Computed values

Task: estimate the DFT (PBE) result for Mg5HgO6 (space group P2/m).
Answer: density 5.466 g/cm³, average nearest-neighbour interatomic distance 2.136 Å, lattice parameter a 5.375 Å, unit-cell edge length b 3.088 Å, c lattice constant 7.654 Å and angle between the a and c axes of the conventional cell 90.41 °

Task: estimate the PBE+D3(BJ) result for TiSSe (space group P6$_{3}$mc).
Answer: density 4.417 g/cm³, average nearest-neighbour interatomic distance 2.451 Å, lattice parameter a 3.416 Å, c lattice constant 11.82 Å and mean distance between the titanium site and the 6 closest atoms 2.477 Å

Task: estimate the DFT (PBE) result for cubic MoC (space group Fm-3m).
Answer: density 8.601 g/cm³, average nearest-neighbour interatomic distance 2.184 Å, lattice parameter a 4.369 Å and mean distance between the molybdenum site and the 6 closest atoms 2.184 Å
Experimentally, it has a density of 9.15 g/cm³ (fcc) and a = 4.28 Å (α, cubic).

Task: estimate the DFT (r2SCAN) result for Cd$_{2}$SeTe (space group Cm).
Answer: density 6.918 g/cm³, average nearest-neighbour interatomic distance 2.843 Å, lattice parameter a 13.89 Å, unit-cell edge length b 4.162 Å, c lattice constant 11.84 Å and angle between the a and c axes of the conventional cell 114.8 °

Task: estimate the DFT (PBEsol) result for GaIn$_{2}$Se$_{3}$ (space group P-3m1).
Answer: density 6.444 g/cm³, average nearest-neighbour interatomic distance 2.834 Å, lattice parameter a 4.034 Å, c lattice constant 9.803 Å and mean distance between the selenium site and the 6 closest atoms 2.846 Å

Q: What does DFT (PBE) give for CdIn2Se2Te2 (space group Aem2)?
A: The density is 5.275 g/cm³, the average nearest-neighbour interatomic distance is 2.710 Å, the lattice parameter a is 8.698 Å, the unit-cell edge length b is 8.987 Å and the c lattice constant is 12.16 Å.

Task: estimate the DFT (PBE) result for GeTaCSn (space group Pmm2).
Answer: density 7.992 g/cm³, average nearest-neighbour interatomic distance 2.255 Å, lattice parameter a 3.313 Å, unit-cell edge length b 3.744 Å, c lattice constant 6.436 Å and mean distance between the tantalum site and the 2 closest atoms 2.079 Å

Task: estimate the DFT (PBE) result for Pb$_{2}$OBr$_{2}$ (space group Cmmm).
Answer: density 7.171 g/cm³, average nearest-neighbour interatomic distance 2.775 Å, lattice parameter a 5.329 Å, unit-cell edge length b 14.48 Å, c lattice constant 3.541 Å and mean distance between the lead site and the 2 closest atoms 2.449 Å

Task: estimate the DFT (PBEsol) result for BiLi$_{6}$SbO$_{8}$ (space group P2).
Answer: density 5.269 g/cm³, average nearest-neighbour interatomic distance 2.034 Å, lattice parameter a 5.156 Å, unit-cell edge length b 6.189 Å, c lattice constant 5.205 Å and angle between the a and c axes of the conventional cell 108.3 °

Task: estimate the DFT (PBEsol) result for SnHfSrBaO$_{6}$ (space group P4/nmm).
Answer: density 7.382 g/cm³, average nearest-neighbour interatomic distance 2.218 Å, lattice parameter a 5.830 Å, c lattice constant 8.183 Å and mean distance between the tin site and the 6 closest atoms 2.052 Å

Task: estimate the DFT (PBEsol) result for SnGeC3 (space group Cm).
Answer: density 6.263 g/cm³, average nearest-neighbour interatomic distance 1.813 Å, lattice parameter a 10.30 Å, unit-cell edge length b 3.243 Å, c lattice constant 8.032 Å and angle between the a and c axes of the conventional cell 116.0 °

Q: What does DFT (PBE) give for CoWSi$_{2}$ (space group P4/mmm)?
A: The density is 9.836 g/cm³, the average nearest-neighbour interatomic distance is 2.509 Å, the lattice parameter a is 2.967 Å, the c lattice constant is 5.734 Å and the mean distance between the tungsten site and the 14 closest atoms is 2.749 Å.